Computed values

Co1 O4 Pt2 Zn1 (P2/m), -2% biaxial strain in the (100) plane | PET-MAD-S 1.6 (machine-learned potential) | energy relative to the unstrained cell: 11.80 meV/atom | mean in-plane stress, positive in tension: -8.878 GPa